DFT results

We ran DFT-HSE06 on monoclinic Cu2Y2O5 (space group C2/m) and found that its theoretical bandgap energy is 3.11 eV.

When tetragonal Ga4Co2Mn (space group P4/mmm) is calculated with DFT-r2SCAN, the theoretical bandgap energy is 0.00 eV.

We ran DFT-r2SCAN on monoclinic BaP3NO11 (space group P2_1/c) and found that its theoretical bandgap energy is 3.62 eV.

When AuAlBr3Cl (space group P1) is calculated with DFT-HSE06, the theoretical bandgap energy is 3.51 eV.

We ran DFT-HSE06 on orthorhombic IrPd2Te2 (space group Ibam) and found that its theoretical bandgap energy is 0.00 eV.

When trigonal Gd2Rb2Te3S (space group P3m1) is calculated with DFT-HSE06, the theoretical bandgap energy is 1.82 eV.

We ran DFT-HSE06 on tetragonal Ga3Cu3SiSe8 (space group P-4) and found that its theoretical bandgap energy is 1.98 eV.

We ran DFT-HSE06 on tetragonal Cu2EuBaTe2F2 (space group P4mm) and found that its theoretical bandgap energy is 2.09 eV.

We ran DFT-HSE06 on trigonal scandium tellurate (Sc2TeO6) (space group P321) and found that its theoretical bandgap energy is 4.96 eV.

When orthorhombic Ce2BaO4 (space group Pnma) is calculated with DFT-HSE06, the theoretical bandgap energy is 1.99 eV.

When CsNaRuBr6 (space group C2) is calculated with r²SCAN+rVV10, the theoretical bandgap energy is 0.51 eV.

We ran DFT-HSE06 on trigonal BiScP2O8 (space group P-3m1) and found that its theoretical bandgap energy is 5.17 eV.

When CaNb2O6 (space group Pbam) is calculated with DFT-HSE06, the theoretical bandgap energy is 4.16 eV.

When rhombohedral Bi3Mg3La (space group R-3) is calculated with DFT-HSE06, the theoretical bandgap energy is 1.04 eV.

We ran DFT-r2SCAN on trigonal In2Mg2SrBa (space group P-3m1) and found that its theoretical bandgap energy is 0.00 eV.

When rhombohedral MgTeO3·6H2O (space group R3) is calculated with DFT-HSE06, the theoretical bandgap energy is 5.79 eV.